Simulation summary

r2SCAN run on zirconium(III) nitride (ZrN) [Fm-3m, cubic], substitutional Ni on the Zr site at the coherent (111) twin boundary with the mirror plane on the cation layer (remark: not checked against measurements; the reference site may not be converged; a lower structure may be missing) finished: segregation energy at the site closest to the fault plane (negative = bound) = 0.590 eV, E_seg at the most stable site near the fault, negative for binding = 0.180 eV, change in fault energy per 1% of sites, estimated for a dilute random solid solution = 16.2 mJ/m²
r2SCAN run on low quartz (silicon(IV) oxide), K–Ga defect pair (K_i–Ga_Si), most stable geometry for each charge state (remark: depends on the cell's size; not checked against measurements) finished: defect relaxation volume in charge state +1 at EF = E_VBM = 41.5 Å³, Ω_rel for q = +1 with EF at the conduction-band minimum = 56.5 Å³
rev-vdW-DF2//r2SCAN+rVV10 run on NO adsorbed on Si0.5Ge0.5(100), with OH on each dimer's Si and H on its Ge, on alternate sides of the row, coverage 0.82 per nm², intact (remark: not checked against measurements; one random arrangement of the alloy; at best metastable, as a reacted form is lower in r2SCAN+rVV10) finished: energy of adsorption, negative when adsorption is favorable = -0.27 eV
rev-vdW-DF2 run on bilayer of BiTeBr (Te-Bi-Br from the bottom) in AbC BaC stacking, stacking notation starts at the bottom, capitals mark anions (remark: not checked against measurements) finished: VB edge position relative to E_vac on the upper side = -6.680 eV
r2SCAN on r2SCAN+rVV10 geometries run on (2×2)-O/Ru(0001) (0.25 ML, hcp hollow), intact adsorbed SiMe3(OEt), 0.99 nm⁻² coverage finished: electron work function (EWF) with adsorbate = 4.05 eV
TASK on r2SCAN+rVV10 geometries run on ferroelectric o-phase (Pca21) Hf0.5Zr0.5O2 (001) layer between two grounded W (110) contacts, 8 cation planes thick, ordered alloy, bcc W strained to fit the film, abrupt single-domain model, polarization counted from cubic fluorite, with 1/2 O added and 1/2 H added for each outermost cation at its top interface, at the top electrode (remark: the same calculation in r2SCAN+rVV10 missed its lab check; includes any change in the interface's bonding) finished: Φn(P away from electrode) − Φn(P toward electrode) = -0.03 eV
TASK run on V_O near the interfaces of a ZrO2/SiO2 bilayer on Si(001), 0.8 Å deep in a-SiO2 beyond interface no. 3 (second interface of SiO2 with ZrO2), 1 Si and 2 Zr around the site (remark: one site in one model; a metastable level in HSE06; not converged with the cell's size; the same calculation in HSE06 missed its lab check) finished: Et − Ev (+2/+1), Si = 0.23 eV
r2SCAN run on interstitial H in the Si2N2O/Si(001) interface region, depth of 0.1 Å in amorphous Si2N2O from interface 2, 1 N neighbor(s) in charge state +1, 1 Si neighbor(s) in charge state -1 (remark: one site in one model; its depth differs with its charge; the same calculation in HSE06 missed its lab check) finished: effective U for charge state 0 = -0.93 eV
CCSD(T)//ωB97X-D3(BJ) run on homogeneous gas-phase protolytic reaction between Ti(CH3)Cl3 and H2O2 producing Ti(OOH)Cl3 and CH4 (remark: the same calculation in ωB97M-V missed its lab check on transition metals' reaction enthalpies) finished: 298 K reaction enthalpy = -168.6 kJ mol⁻¹
finite-field PBEsol run on hydroxylated monoclinic HfO2(-111) with terminal and bridging OH densities of 2.3 and 2.3 nm⁻² respectively, those unreacted O-H bonds that were held in place (3 per cell) around the step O-H* + Hf(OMe)4 → O-Hf(OMe)3* + MeOH, slab model with a cell area of 1.3 nm² (remark: not checked against measurements; each bond is taken as a local mode) finished: total stretching-mode intensity IIR before the reaction step (surface-normal field) = 62 km/mol
PBEsol run on nickel monosilicide (NiSi) [Pnma, orthorhombic], Ga randomly substituted for Si, c = 12.0/100 per lattice site, or 24% relative to Si sites only (remark: a cell changed shape, which a film might not allow) finished: RMS atomic displacement from lattice sites = 0.10 angstrom, ε₁,max over all cells, relative to the perfect crystal at equal volume, ±2 points = 4.8 %
r2SCAN+rVV10 run on hydroxylated tetragonal SrTiO3(001), SrO-ended, with 3.3 OH that bridge two Sr and 3.3 lattice OH per nm², etch step *Ti + *OH + HF(g) + NH3(g) → *Ti-F + H2O(g) + NH3(g) (HF turning OH into H2O, with NH3 as the proton's relay, with its F going to Ti), 1.21 nm² cell (remark: not checked against measurements; a higher saddle may lie on the way; the saddle covers only a later part of the step; the surface is metastable, as it has a lower form) finished: transition-state energy relative to the initial state of the path = 1.19 eV, energy of the TS referenced to the separated reactants = -1.20 eV
r2SCAN run on Cl diffusion along the coincidence interface of Cu(111) with Ta-terminated rock-salt TaN(111), periodic interface cell with 13:9 surface cells, 13.9° between the lattices, TaN strain -2.3% × -2.3% (remark: this method missed its lab check; an idealized interface) finished: Q = E_f + Em along [-101] (E_f = 0 if no defect must form) = 2.01 eV, Q = E_f + Em along [1-21] (E_f = 0 if no defect must form) = 2.01 eV, activation energy difference relative to bulk diffusion, along the easiest direction = 0.57 eV, difference between grain-boundary and bulk activation energies plus segregation energy (lowest-barrier direction) = -0.45 eV
PBEsol on HSE06 geometries run on β-trisilicon tetranitride, Ti–Si defect pair (Ti_Si–Si_N), charge +3, spin 1, on the N site with 3 Si at a mean 1.74 Å, about Cs symmetry, nucleus: Si with 4 N at 1.70 to 1.79 Å, 3.13 Å from the atom with the most spin, mean of 2 alike finished: Voronoi spin population of the atom = 0.005 electrons
PBEsol run on beryllium (Be) [P63/mmc, hexagonal], tensile axis ∥ [10-10], all other σij = 0 finished: true tensile stress at 1% strain = 3.05 GPa, true tensile stress at 2.5% strain = 7.35 GPa, true tensile stress at 5% strain = 13.8 GPa, true tensile stress at 7.5% strain = 19.4 GPa, true tensile stress at 10% strain = 24.1 GPa, true tensile stress at 12.5% strain = 27.9 GPa
r2SCAN + one-dimensional multiphonon theory with HSE06 coupling run on cubic Y2O3 [Ia-3], Ni on Y's site, on the Y site with 6 O neighbours at a mean 2.28 Å, net spin 1 μB at charge 0 and 2 μB at charge -1 (remark: the carrier changes its orbital on the way; the host also self-traps holes; from an extrapolated curve; near or past the s-wave limit, so it only shows fast capture; such values missed their lab check badly, and real capture can be far faster) finished: direct MPE hole capture cross section at 300 K (initial charge -1) = 1.9e-14 cm²
r2SCAN run on Si on As's site with added H near the interface of Al2O3 on As-terminated In0.5Ga0.5As(001), 3.8 Å into the In0.5Ga0.5As from interface 1, the upper As-terminated (001) face of In0.5Ga0.5As against Al2O3 (remark: one site in one model; the passivant doesn't stay bonded at the defect; its depth differs with its charge; not checked against measurements) finished: binding energy Eb referenced to an isolated H atom, positive for a bound state, with the defect charge unchanged at -1 = 1.19 eV
LAK on r2SCAN geometries run on β-Ga2O3:Mn (C2/m) with [Mn] = 3.2×10²¹ cm⁻³ (8.33% of the Ga sites), neutral dopant in a periodic supercell, site coordinated by 6 O, undoped r2SCAN lattice parameters, Cs site symmetry, without SOC (remark: not checked against measurements; another form is close in energy, and other methods may prefer it) finished: average energy of the spin-minority Mn d-derived level within the conduction band, referenced to the valence-band maximum = 4.95 eV, lower band edge of the minority-spin Mn d states inside the conduction band, above EV = 4.37 eV, upper band edge of the Mn d level (minority spin) in the CB above the VB edge = 6.34 eV, occupancy of the minority-spin Mn d level in the conduction band = 0.0 %, Mn-projected weight of the minority-spin Mn d level within the conduction band = 81 %
r2SCAN+rVV10 run on pristine Ta(110), C atom (in C3H7O; bonded to H, O and 2 C) of reacted iPrOH (split into C3H7O (on Ta) and H (on Ta)), 0.81 nm⁻² coverage (remark: other products may be lower) finished: carbon–hydrogen bond length = 1.10 angstrom, carbon–oxygen bond length = 1.49 angstrom, d_C-C = 1.51 angstrom, perpendicular height above the outermost heavy atom of the adsorbate-free substrate = 2.8 angstrom
HSE06 on r2SCAN geometries run on amorphous 1:1:4 indium-gallium-zinc oxide, H atom (neighbours Zn at 1.65 Å (which has 3 O), Zn at 1.66 Å (3 O); nearest O at 2.94 and 2.99 Å) at an O vacancy holding one H (charge +1; as H on metal; the missing O was bonded to 1 In and 2 Zn; nearest metals Zn at 1.7 Å, Zn at 1.7 Å, Zn at 2.8 Å, In at 3.0 Å and In at 3.3 Å) (remark: such values missed their lab check, which had only other elements; a learned potential made the glass; includes a lasting rearrangement of the glass) finished: quadrupolar coupling C_Q(²H) = -0.048 MHz, ηQ = 0.89
binary-encounter-Bethe (BEB) theory on G0W0 levels//ωB97X-D3(BJ) run on gaseous SiH(vinyl), name: hydrido(vinyl)silicon (remark: this method missed its lab check) finished: maximum of the total ionization cross section σ_ion(E) for electron collisions = 9.61 Å²
DD-RSH-CAM run on tetraboron carbide (B4C) [Cm, monoclinic], Li in an interstitial position (remark: this charge state isn't settled) finished: Li–B nearest-neighbour bond length for charge -1 = 1.92 angstrom
r2SCAN run on TiN(100) partially O-substituted on the N sublattice at 2.8 per nm², initially bare, recoil ejection of TiO from the surface, collective outward-normal kick to TiO including bridging ligands, 3 Ti-N, 1 Ti-O and 4 O-Ti surface bonds, Ti 0.22 Å below the highest atom, 0.71 nm² cell, 0 K finished: mean Ti–N anchoring bond length, pre-kick = 2.02 angstrom, initial length of the Ti–O bond to the surface = 2.19 angstrom, mean O–Ti anchoring bond length, pre-kick = 2.22 angstrom, r(Ti–O) within the group, before the kick = 2.19 angstrom, total QTAIM charge of the group prior to recoil = 0.32 e, Bader partial charge on the recoil titanium atom before it is kicked = 1.74 e
r2SCAN run on aluminium arsenide (AlAs), vacancy–Te defect pair (V_Al–Te_As), charge -2, atom: Al with 3 As at 2.45 Å and 1 Te at 2.63 Å, 2.6 Å from the defect finished: QTAIM atomic charge of Al in the ground state = 1.97 e, change in Al Bader charge relative to the perfect crystal = -0.02 e
r2SCAN with HSE06 band edges run on rhombohedral barium metatitanate [R3m, rhombohedral], Ni on the Ba site (remark: less sure for a partly filled d or f shell; the host's gap is unsure; this method missed its lab check) finished: (2+/+) charge transition level above the VBM = 0.90 eV, (2+/+) charge transition level below the CBM = 3.06 eV, (+/0) charge transition level above the VBM = 1.75 eV, (+/0) charge transition level below the CBM = 2.21 eV, (0/-) charge transition level above the VBM = 3.06 eV, (0/-) charge transition level below the CBM = 0.90 eV
DD-PBE0 on HSE06 geometries run on aluminium nitride (AlN), Os on the Al site, charge +3, spin 1, about C3v symmetry, nucleus: Al with 4 N at 1.85 to 2.00 Å, 3.21 Å from the atom with the most spin, mean of 6 alike (remark: the isotropic part lacks core polarization) finished: isotropic hyperfine parameter a for ²⁷Al = 6.02 MHz, b(²⁷Al) = (A∥ − A_iso)/2 = 1.39 MHz
CCSD(T)//ωB97X-D3(BJ) run on gas-phase dissociative ionization e⁻ + YCl3(SMe2) → YCl3⁺ + Me2S + 2 e⁻ (remark: not checked against measurements) finished: thermochemical onset at 0 K = 12.01 eV
PBEsol on r2SCAN geometries run on Co interstitial in a-ZrO2, total charge +1, sample mean over the set of cells (remark: not checked against measurements; a learned potential made the glass) finished: barrier to diffuse 10 Å from its lowest-energy site = 1.78 eV
PBEsol ΔSCF on r2SCAN+rVV10 geometries run on Cl-covered Ge(100)-p(2×1) with all dimers doubly occupied (one Cl per dimer Ge), O atom (in O4Ru; bonded to Ru) of reacted RuO4 (inserted into a surface bond), 0.78 nm⁻² coverage (remark: its lab check passed, but had no case like this; other products may be lower; less sure, as electrons probably drifted into a level that the hole pulls down) finished: O 1s binding energy (referenced to the vacuum level of the adsorbate-free surface, calibrated to one measured line) = 536.62 eV
r2SCAN-D4/SMD//B3LYP-D4 run on the aqueous cleavage of the Ge-Si bond of Ge(OH)-Si at a corner of a ten-atom cage cut from silicon and capped with H, as on a (111) face, with Si elsewhere (a cluster model of SiGe) by F⁻, 3 further explicit waters, etchant at 1 mol/L, direct path with no adduct (remark: this method missed its lab check; the change with temperature is unreliable; ωB97M-V's barriers for Ge and SiGe are far above those from measured etch rates) finished: per-bond log10 TST rate (rate in s⁻¹) for 1 M etchant at T = 80 °C = -8.0
HSE06-D3(BJ)//r2SCAN+rVV10 run on surface-fluorinated monoclinic ZrO2(-111) (F coverage: 18.0 atoms/nm²), ligand transfer F* + AlCl2(CH3) → Cl* + AlFCl(CH3), which hands Cl to a top Zr atom (originally bonded to 5 F and 3 O), in-plane supercell area: 1.33 nm2 (remark: r2SCAN+rVV10 missed its lab check on barriers; a higher saddle may lie on the way; a more strongly bound state lies off this path; the barrier may be largely the molecule's release from another site; the starting site has a lower form; the surface is metastable, as it has a lower form) finished: effective barrier including desorption, defined as the largest rise from any state to a later state = 1.69 eV
HSE06 run on hexagonal La2O3 [P-3m1], Zr on La's site, charge 0, spin 1/2, about Cs symmetry, nucleus: Zr with 5 O at 2.06 to 2.17 Å, part of the defect and with the most spin (remark: hardly checked against measurements for such a metal; this charge is never the stable one; much of the isotropic part may be the PAW potential's error; the isotropic part is numerically unsure by about 3 MHz; the orbital term is left out, and may be large; the isotropic part lacks core polarization) finished: ⁹¹Zr isotropic hyperfine coupling constant = -46.5 MHz